Simulation summary

When an ordered monolayer of the amine C18H39N (R-NH2 → RNH2*, R = octadecyl) on pristine (111) facet of Cu (5.21 molecules/nm², 2 per cell) is calculated with r²SCAN+rVV10 on rev-vdW-DF2 geometries (remark: this kind of calculation missed its lab check; such changes were mostly too negative), the change in work function on coating is -3.06 eV.
When an ordered monolayer of the amine C8H19N (R-NH2 → RNH2*, R = octyl) on pristine α-Al2O3(0001) (2.56 molecules/nm², 1 per cell) is calculated with rev-vdW-DF2 (remark: this kind of calculation missed its lab check; such changes were mostly too negative), the change in work function on coating (the step in the vacuum level, with no band bending) is -1.83 eV.
When an ordered monolayer of the alcohol C10H5F17O (R-OH → RO* + H*, R = 1H,1H,2H,2H-perfluorodecyl, H* on a surface anion) on bare monoclinic HfO2(-111) substrate (2.29 molecules/nm², 1 per cell) is calculated with r²SCAN+rVV10 on rev-vdW-DF2 geometries (remark: this kind of calculation missed its lab check; such changes were mostly too negative), the change in work function on coating (the step in the vacuum level, with no band bending) is -1.18 eV.